Calculated properties

bare Ir(111), band of the skeletal bend at CH bonded to two C and Co (mixed with the antisymmetric Co-C stretch of CH bonded to two C and Co; the lower in wavenumber of 2 such; 2 modes per cell) at the reacting site after the step CoCp(CO)2 → Co(C5H5)(CO)* + CO*, 1.0 nm² cell / r2SCAN+rVV10 (remark: such values missed their lab check in r2SCAN+rVV10; the product may have lower forms) / intensity-weighted centroid of the harmonic frequencies: 585 1/cm / harmonic frequency ω of the deuterated analog (D for H): 515 1/cm
m-zirconium oxide, carbon substitutional on oxygen complexed with a gallium substitutional on zirconium (CO–GaZr), charge +2, at a 3-fold site of O, C1 symmetry, local vibrational mode: the highest of 2 / r2SCAN meta-GGA (remark: its lab check passed, but had no case like this) / ω_harm: 1206 1/cm / harmonic vibrational wavenumber after ¹²C → ¹³C isotopic substitution of the defect's C: 1177 1/cm / harmonic vibrational frequency with ¹⁸O substituted for ¹⁶O at an O site 1.34 Å from the defect C atom: 1193 1/cm
hydroxylated α-cristobalite SiO2(101) (single silanols, 4.9 OH/nm²), loss peak (mostly the Si-O stretch of O bonded to Mg and Si; the higher in wavenumber of 2 such) in the infrared difference spectrum (after less before, reacting groups only, field normal to the surface, 20 cm-1 line width) of the step Mg-O-H* + Hf(NMe2)4 → Mg-O-Hf(NMe2)3* + HNMe2 (earlier: MgCp2 binds at O-H and loses Cp as CpH, then H2O replaces the grafted group's Cp with OH, releasing CpH), 1.6 nm² surface cell / r2SCAN+rVV10 (remark: such values missed their lab check in r2SCAN+rVV10; other bonds also changed, which the equation doesn't show; the product may have lower forms) / harmonic vibrational wavenumber ν̃: 1098 1/cm
otherwise H-covered Si(110), band of the rock of CH3 bonded to Si (mixed with the wag of SiH2 bonded to C and Ge; 2 modes per cell) at the reacting site after the step SiH3CH3(g) → SiH2CH3* + H* (at two bonded surface atoms (bare Ge and bare Ge)), 1.3 nm² cell / rev-vdW-DF2 (remark: the product may have lower forms) / intensity-weighted centroid of the harmonic frequencies: 845 1/cm
bare bixbyite In2O3(111), band of the Hf-Cl stretch of Cl bonded to Hf (the lower in wavenumber of 2 such; one mode per cell) at the reacting site after the step HfCl4 → HfCl3* + Cl*, 1.8 nm² cell / rev-vdW-DF2 (remark: such values missed their lab check in r2SCAN+rVV10; the product may have lower forms) / harmonic vibrational wavenumber ν̃: 337 1/cm
clean Ru(0001), band of the C-H stretch of CH3 bonded to N (the lower in wavenumber of 2 such; 2 modes per cell) at the reacting site before the step NMe2* → MeN=CH2* + H* (earlier: NMe2 is adsorbed alone), 1.0 nm² surface cell / rev-vdW-DF2 (remark: such values missed their lab check in r2SCAN+rVV10) / intensity-weighted centroid of the harmonic frequencies: 2708 1/cm
amorphous InGaZnO4 surface with 6.9 OH groups per nm², loss peak (mostly the bend of OH bonded to Ga and In; the lower in wavenumber of 2 such) in the infrared difference spectrum (after less before, reacting groups only, field normal to the surface, 20 cm-1 line width) of the step O-H* + O-WF5* → (O)2WF4* + HF (earlier: WF6 binds at O-H and loses F as HF), 1.2 nm² surface cell / r2SCAN+rVV10 (remark: such values missed their lab check in r2SCAN+rVV10; one small patch, and a learned potential made the glass; the product may have lower forms) / harmonic vibrational wavenumber ν̃: 1026 1/cm
hexagonal gallium mononitride, boron substitutional on gallium complexed with a gallium monovacancy (BGa–VGa), charge -1, C1 symmetry, local vibrational mode: the highest of 6 found about its light atoms / PBEsol at r2SCAN's lattice / ω_harm: 824 1/cm